Simulation summary

the gas-phase reaction HfCl(OH)3 → Hf(OH)3 + Cl | PBE0-D3(BJ) (remark: not checked against measurements) | bond dissociation enthalpy at 298 K 508.8 kJ/mol | reaction entropy at 298 K and 1 bar 126 J/(mol K)
2×1-reconstructed clean Si(001), reaction SiH4(g) → SiH3* + H* (dissociative adsorption) at the two atoms of one dimer (bare Si and bare Si), 2.36 nm² cell | rev-vdW-DF2//r2SCAN+rVV10 (remark: not checked against measurements) | adsorption energy before reaction (negative if bound) -0.36 eV | reaction energy (from the separated reactants to the product) -1.99 eV
amorphous In2O3, O atom (bonded to 4 In at 2.14 to 2.31 Å), defect-free, quenched sample 3 | r2SCAN with semicore states (remark: such values missed their lab check; a learned potential made the glass) | quadrupole coupling C_Q of ¹⁷O 5.52 MHz
gas-phase dissociative electron attachment e⁻ + Hacac → acac + H⁻, parent molecule: acetylacetone (enol), acac: the neutral radical of the acetylacetonato ligand | PBE0-D3(BJ)//ωB97X-D3(BJ) (remark: not checked against measurements) | thermochemical threshold energy at 0 K 3.41 eV
gaseous GeMe2Et⁻, singlet, anion of: ethyldimethylgermanium | ωB97X-D3(BJ) | Hirshfeld charge on the Ge atom -0.14 e | Hirshfeld charge on each methyl ligand -0.28 e | Hirshfeld charge on the ethyl ligand -0.30 e
cubic YAl2 (space group Fd-3m, no. 227), Al_i defect | PBEsol + dilute-defect thermodynamics (remark: not checked against measurements; a host atom left its site as it relaxed) | effective formation energy at low temperature (stoichiometric crystal) 3.67 eV
TiSi2 (space group Fddd), randomly placed Ti atoms on Si sites, 6.2 per 100 lattice sites, or 9% of the Si sites | GGA-PBEsol | root-mean-square displacement of the atoms from their lattice sites 0.10 Å | largest principal strain against the perfect crystal at equal volume (in any cell, uncertain by up to 2 points) 1.4 %
amorphous SiO2 surface with an OH density of 4.1 nm⁻², reaction O-H* + HfCp2Cl2 → O-Hf(C5H5)2Cl* + HCl (HfCp2Cl2 = dichlorobis(cyclopentadienyl)hafnium) at a full inhibitor layer of acetic acid (bound by AcOH + OH* → C2H3O2* + H2O; 3.4 per nm²), less one molecule per cell,, 1.45 nm² cell | ωB97M-V//r2SCAN+rVV10 (remark: not checked against measurements; an unconfirmed saddle; one patch of a glass that a learned potential made; the slab has a lower form) | transition-state energy (relative to the separated reactants) 0.07 eV | activation barrier (from the adsorbed state) 1.14 eV | shift of the transition-state energy by the inhibitor (inhibited less uninhibited surface, each at its best site) 0.50 eV
reaction Ta(HN(CH3)2)(N(CH3)2)2N* → Ta(N(CH3)2)2N* + HN(CH3)2* on N-terminated ε-TaN(10-11) | rev-vdW-DF2 (remark: this method missed its lab check) | activation barrier from the adsorbed reactant 0.80 eV
Zn and Ti co-doped wurtzite AlN (16.7% and 16.7% of cation sites, respectively), stress-free, one quasi-random Al32Zn8Ti8N48 cell, lowest unconstrained path found for polarization reversal in 48 formula units | r2SCAN+rVV10 | volume per cation site (at the transition state) 22.13 Å³ | c/a ratio (at the transition state) 1.586 | theoretical band gap (at the transition state) 1.1 eV
the gas-phase reaction W(O)HCl3 → WOCl2 + HCl | r2SCAN-D4//PBE0-D3(BJ) (remark: not checked against measurements; the products need a change of spin) | activation enthalpy at 298 K (one step) 201.0 kJ/mol
gas-phase reaction In(iPr)3 → InH(iPr)2 + propene | r2SCAN-D4//PBE0-D3(BJ) (remark: not checked against measurements) | reaction enthalpy at 298 K 81.6 kJ/mol
orthorhombic Sn4Pt (space group Ccce, no. 68), r2SCAN structure, axes c < a < b | GGA-PBEsol | ballistic conductance per area (across the (111) plane) 0.341 ×10¹⁵ S/m²
silver at the Σ13 (320) symmetric tilt boundary about the [001] axis in fcc copper, 1.45 solute atoms per nm² | RPBE (remark: the same calculation in r2SCAN missed its lab check) | segregation energy from its most stable site in bulk Cu (negative if bound) (most stable site) -0.56 eV
amorphous In-Ga-Zn oxide (In:Ga:Zn = 3:2:1), In atom (with a share of the trapped electrons; neighbours O at 2.11, 2.14, 2.28 and 2.57 Å; nearest metal In at 2.87 Å; 2.08 Å from the defect) at an O vacancy (charge 0; the missing O was bonded to 2 In and 2 Ga; nearest metals In at 2.1 Å, In at 2.1 Å, Ga at 2.1 Å, Ga at 2.4 Å and In at 3.5 Å) | LAK ΔSCF on r2SCAN geometries (remark: not checked against measurements; a learned potential made the glass) | core-level In 3d binding-energy shift (relative to its element's mean in the defect-free film) -0.45 eV
surface reaction cyclo[CCCHCHCH](a) → CCHCHCHC(a) on the Ru(10-11) facet | r2SCAN+rVV10//rev-vdW-DF2 (remark: not checked against measurements) | reaction energy (each species adsorbed separately) -1.11 eV